First-principles data

Mn2GaO4 (Imma) / r²SCAN+U / magnetic moment per atom: 0.00 μ_B/atom